Calculated properties

We ran r2SCAN ΔSCF on the C-Si pair (C_N–Si_B) in h-boron nitride (#194) (at the measured lattice, charge 0, atom: B with 2 N at 1.44 to 1.47 Å and 1 C at 1.47 Å, 1.5 Å from the defect) (remark: such values missed their lab check, which had only other elements) and found that its core-level B 1s binding-energy shift (relative to the perfect crystal) is -1.20 eV, its initial-state part of the B 1s shift (relative to the perfect crystal) is -0.95 eV and its final-state (screening) part of the B 1s shift (relative to the perfect crystal) is -0.25 eV. We ran r2SCAN ΔSCF on r2SCAN+rVV10 geometries on a B atom (in BCl2; bonded to 2 Cl, and to O of the surface) of reacted BCl3 (split into BCl2 (on O) and CH3Cl (with CH3 from the slab, with no bond to the surface)) on α-cristobalite SiO2(101) slab carrying 4.9 OCH3 per nm² of surface (0.61 nm⁻² coverage) (remark: not checked against measurements; other products may be lower) and found that its core-level B 1s binding-energy shift (relative to B bonded to 3 Cl in gaseous BCl3) is -1.84 eV, its initial-state part of the B 1s shift (relative to B bonded to 3 Cl in gaseous BCl3) is -1.23 eV and its final-state (screening) part of the B 1s shift (relative to B bonded to 3 Cl in gaseous BCl3) is -0.61 eV.